1. reaction Hf(NH2)CpCl* → HfCp(NH)Cl* + H* on Hf/N-terminated HfN(100): rev-vdW-DF2 (remark: the barrier may be too low, as DFT didn't follow the whole path) dTS(N-H), breaking bond 1.35 Å, TS imaginary mode frequency with a frozen slab (absolute value) 1445 cm-1, total net Bader charge of the adsorbed species in the TS geometry -0.64 e, ΔE_ZPE‡ for the forward reaction -0.15 eV
2. splitting of surface-bound NH3 into surface-bound NH2 and one hydrogen adatom on the silicon/titanium-terminated (131) face of C54 TiSi2 (a-axis shortest, c-axis longest): rev-vdW-DF2 dTS(N-H), breaking bond 1.54 Å, TS imaginary mode frequency with a frozen slab (absolute value) 1057 cm-1, total net Bader charge of the adsorbed species in the TS geometry -0.49 e, ΔE_ZPE‡ for the forward reaction -0.22 eV
3. the reaction NH3* → NH2* + H* on Al/Cu-terminated η2-CuAl(001) (axes b < c < a): rev-vdW-DF2 dTS(N-H), breaking bond 1.57 Å, TS imaginary mode frequency with a frozen slab (absolute value) 1121 cm-1, total net Bader charge of the adsorbed species in the TS geometry -0.91 e, ΔE_ZPE‡ for the forward reaction -0.23 eV
4. loss of one H atom from adsorbed NH3 to the Ir(111) surface, leaving NH2* and H*, at a chlorine precoverage of 7.8 atoms per nm², 1.03 nm² of surface per periodic cell: rev-vdW-DF2 (remark: the layer rearranges into a higher form than its reference, and a lower one may exist; the search may have missed a lower arrangement of the layer) dTS(N-H), breaking bond 1.77 Å, TS imaginary mode frequency with a frozen slab (absolute value) 226 cm-1, total net Bader charge of the adsorbed species in the TS geometry 0.01 e, ΔE_ZPE‡ for the forward reaction -0.23 eV